With DFT (PBEsol), we obtain for Na2LiTlI4 [No. 65] ((010) in-plane biaxial strain of +0.5%) an εs of 13.

With CHGNet 0.3.0 (machine-learned potential), we obtain for ordered Ga0.5Al0.5N [No. 160] ((0001) in-plane biaxial strain of +2.4%) an E_strained − E_unstrained of 12.45 meV per atom and an average in-plane normal stress (+ tensile, − compressive) of 7.420 GPa.

Calculations on K2PdF3Cl [No. 38] with r2SCAN meta-GGA yield an εs of 5.

Calculations on Li3PSe3S [No. 8] with BEEF-vdW yield a directional harmonic mean hole mass ⟨1/mh*⟩⁻¹ of 1.189 m₀.